Computed values

formula	space group	case	method	remark	directionally averaged hole effective mass (harmonic mean) [m₀]
SnGeN2	#46	+1% (001) biaxial strain	PBE+D3	-	0.639
YAlSi2O7	#12	-	WC	doubtful	2.381
Cs4ZrSnI12	#166	+1.5% (11-20) biaxial strain	rev-vdW-DF2	-	1.024
β-Si3N4	-	-	PBE+D3(BJ)	-	1.008
SnGeSiS6	#9	-	PBE	-	1.359
KLi6BiO6	#166	+1% [1-100] uniaxial strain	GLLB-SC	doubtful	1.823
CdF2	-	sheet, +2% in-plane biaxial strain	r²SCAN	doubtful	1.926
Y2In5N7	#166	-	WC	doubtful	0.424